La2(SO4)3 (C2/c), (20-1) facet, outermost layer a half layer of O, subsurface O, La, O, O, S, O, SO2, O, S, O, O, La, O, 2 O and O
functional: DFT (r2SCAN)
energy of occupied surface states above the valence band maximum: 0.79 eV
isotropic surface stress f (tensile positive): 0.7 N/m

MgCuP (Pnma), (001) facet, outermost layer Mg, subsurface P
functional: DFT (r2SCAN)
energy of occupied surface states above the valence band maximum: 0.16 eV
isotropic surface stress f (tensile positive): -0.2 N/m

K2NiF4-type SrLaCoO4 (I4mm), (110) facet, outermost layer a half layer of O, subsurface SrLaCoO2
functional: r²SCAN+U
energy of occupied surface states above the valence band maximum: 0.48 eV
isotropic surface stress f (tensile positive): 0.5 N/m

ZnGaON (Pmc21), (110) facet, outermost layer ZnGaON, subsurface ZnGaON
functional: DFT (r2SCAN)
energy of occupied surface states above the valence band maximum: 0.57 eV
isotropic surface stress f (tensile positive): -1.2 N/m

Sr2CuGaO3S (P4/nmm), (101) facet, outermost layer O, subsurface Ga
functional: DFT (r2SCAN)
energy of occupied surface states above the valence band maximum: 0.43 eV
unoccupied surface-state position below the conduction band edge: 0.63 eV
isotropic surface stress f (tensile positive): 1.2 N/m

WO(PO4) (Pna21), (100) facet, outermost layer O, subsurface P
functional: r²SCAN+U
energy of occupied surface states above the valence band maximum: 0.11 eV
isotropic surface stress f (tensile positive): 0.7 N/m

Ba2MnSi2O7 (C2/c), (010) surface, ending in 2 Ba over 2 O
functional: r²SCAN+U
energy of occupied surface states above the valence band maximum: 0.18 eV
isotropic surface stress f (tensile positive): -0.1 N/m

lakargiite (CaZrO3), (100) facet, outermost layer 2 O, subsurface CaO
functional: DFT (r2SCAN)
energy of occupied surface states above the valence band maximum: 0.35 eV
isotropic surface stress f (tensile positive): 0.5 N/m

BaTm2CoO5 (Pnma), (100) surface, ending in 2 O over Tm
functional: r²SCAN+U
remark: 4f levels left out
energy of occupied surface states above the valence band maximum: 0.24 eV
isotropic surface stress f (tensile positive): -0.1 N/m

3R-AgFeO2, (01-12) facet, outermost layer O, subsurface AgFe
functional: r²SCAN+U
energy of occupied surface states above the valence band maximum: 0.22 eV
isotropic surface stress f (tensile positive): 0.7 N/m

AlMoO4 (Cmmm), (311) facet, outermost layer O, subsurface O and AlMo
functional: r²SCAN+U
energy of occupied surface states above the valence band maximum: 0.40 eV
isotropic surface stress f (tensile positive): 1.6 N/m

Mn2InCr3Se8 (R-3m), (10-10) surface, ending in half a plane of Cr2Se4 over Se
functional: DFT (r2SCAN)
energy of occupied surface states above the valence band maximum: 0.27 eV
isotropic surface stress f (tensile positive): 0.2 N/m

MgNbF6 (C2/m), (021) facet, outermost layer a half layer of F, subsurface a half layer of Mg, F, a half layer of F and Nb
functional: DFT (r2SCAN)
energy of occupied surface states above the valence band maximum: 0.24 eV
unoccupied surface-state position below the conduction band edge: 0.20 eV
isotropic surface stress f (tensile positive): 0.2 N/m

NaSr3SbO6 (R-3c), (11-20) surface, ending in 2 Sr over 2 O
functional: DFT (r2SCAN)
energy of occupied surface states above the valence band maximum: 0.17 eV
unoccupied surface-state position below the conduction band edge: 0.57 eV
isotropic surface stress f (tensile positive): 0.7 N/m

Ga2VMoO6 (C2/c), (001) surface, ending in 3 O over Ga
functional: r²SCAN+U
energy of occupied surface states above the valence band maximum: 0.63 eV
isotropic surface stress f (tensile positive): 1.1 N/m

BaIn2(P2O7)2 (C2/c), (010) surface, ending in half a plane of O over half a plane of Ba, 2 P, half a plane of O and 2 O
functional: DFT (r2SCAN)
energy of occupied surface states above the valence band maximum: 0.66 eV
unoccupied surface-state position below the conduction band edge: 0.79 eV
isotropic surface stress f (tensile positive): 1.0 N/m